Computed values

At the r²SCAN+D4 level, the cubic Li2CdGe(1 0 0) surface [F-43m, #216] shows an E_surf of 0.84 J m⁻². According to r²SCAN, the (100) surface of SmGdCrNiSi4 [Pmmn] has an E_surf of 1.66 J m⁻². At the r²SCAN level, the orthorhombic lithium superoxide(0 0 1) surface [Pbca, #61] shows an E_surf of 0.12 J m⁻². At the r²SCAN level, the trigonal NiPd2(0001) surface [P-3m1, #164] shows an E_surf of 1.25 J m⁻². At the r²SCAN+rVV10 level, the rhombohedral tungsten trioxide(01-12) surface [R3c, #161] shows an E_surf of 0.62 J m⁻². According to r²SCAN, the orthorhombic SmMo2Fe10(1 0 1) surface [Immm, #71] has an E_surf of 2.26 J m⁻². According to r²SCAN, the orthorhombic PbZn2O4(1 0 1) surface [Imma, #74] has an E_surf of 0.93 J m⁻². According to r²SCAN, the (110) surface of MnIrBe2 [Fm-3m] has an E_surf of 2.26 J m⁻². At the r²SCAN level, the chalcopyrite BeSnP2(1 1 2) surface (remark: may be polar) shows an E_surf of 1.01 J m⁻². According to r²SCAN, the orthorhombic ZrTiVMnGe2(0 1 1) surface [Pmc2_1, #26] has an E_surf of 1.96 J m⁻². At the r²SCAN+rVV10 level, the orthorhombic BaHgSnTe4(1 0 0) surface [I222, #23] shows an E_surf of 0.34 J m⁻². According to r²SCAN, the (201) surface of K8Ag2MoS8 [Cc] has an E_surf of 0.22 J m⁻². According to r²SCAN, the tetragonal RbLu(NO3)4(2 1 0) surface [P-42_1c, #114] has an E_surf of 0.12 J m⁻². At the r²SCAN+rVV10 level, the monoclinic RbBC8(0 1 0) surface [Pm, #6] shows an E_surf of 0.38 J m⁻². At the r²SCAN level, the tetragonal V3Mn6C(0 0 1) surface [I4/mmm, #139] shows an E_surf of 1.89 J m⁻². At the r²SCAN level, the (310) surface of RuOs2O6 [Pnnm] shows an E_surf of 1.52 J m⁻². At the r²SCAN level, the monoclinic W2Al4Si(1 0 -1) surface [C2/m, #12] shows an E_surf of 1.89 J m⁻². At the r²SCAN+U level, the monoclinic VSiO3(0 1 0) surface [C2/c, #15] shows an E_surf of 1.35 J m⁻². According to r²SCAN+rVV10, the orthorhombic CaY2S4(2 0 1) surface [Cmmm, #65] has an E_surf of 0.53 J m⁻². According to r²SCAN, the orthorhombic Co2Rh(2 0 3) surface [Pnma, #62] has an E_surf of 2.25 J m⁻². At the r²SCAN level, the cubic sodium ferrite(1 1 0) surface [P2_13, #198] shows an E_surf of 0.85 J m⁻². According to r²SCAN+rVV10, the (001) surface of K3BSe3 [P21/m] has an E_surf of 0.26 J m⁻². According to r²SCAN, the tetragonal BaAgCuTiSe4(1 1 0) surface [I-4, #82] has an E_surf of 0.36 J m⁻². According to r²SCAN+rVV10, the rhombohedral ScNbMn4(0001) surface [R3m, #160] has an E_surf of 2.14 J m⁻². At the r²SCAN level, the tetragonal LiTh3SbO5(1 0 4) surface [P4/nmm, #129] shows an E_surf of 0.90 J m⁻². According to r²SCAN, the monoclinic SrCaFeNbO6(1 1 -1) surface [C2/c, #15] (remark: may be polar) has an E_surf of 1.23 J m⁻². At the r²SCAN+rVV10 level, the (21-30) surface of HfTiMnNiSi2 [P31m] shows an E_surf of 2.53 J m⁻². According to r²SCAN, the rhombohedral Nb15Al3Sn2(11-23) surface [R-3, #148] has an E_surf of 2.21 J m⁻². According to r²SCAN, the tetragonal CaFeIrSi2(1 0 5) surface [I-4m2, #119] has an E_surf of 1.50 J m⁻². At the r²SCAN level, the (101) surface of Cr3Te4 [C2/m] shows an E_surf of 0.27 J m⁻². At the r²SCAN level, the cadmium chromium sulfide thiospinel(3 1 1) surface shows an E_surf of 0.93 J m⁻². According to r²SCAN+rVV10, the (001) surface of LiHg2InS4 [I-42m] has an E_surf of 0.35 J m⁻².